DFT results

A defect pair of Al-site Zn and an Al vacancy defect in wurtzite AlN [P63mc] (in its lowest form at each charge) was studied in HSE (remark: the spin is unsure; the pair may not be bound; its two charges lie on unlike sites or axes; not checked against measurements), where its transition level above valence band (-1/-2) equals 2.29 eV, its pressure coefficient of the transition level's height above the valence band (-1/-2) equals 5 meV/GPa and its pressure coefficient of the transition level's depth below the conduction band (-1/-2) equals 39 meV/GPa.
Within DD-r2SCAN, Fe on Ge's site in rutile GeO2 [P42/mnm] (net spin 3 μB at charge +1 and 2 μB at charge 0) is found to have a transition level above valence band (+1/0) of 0.74 eV and a transition level below conduction band (+1/0) of 4.26 eV.